Calculated properties

Calculations on La14InSn [P4/mmm] with r2SCAN yield an incompressibility of 29 GPa. Calculations on V6FeGa [Pm-3, cubic] with r2SCAN yield an incompressibility of 174 GPa.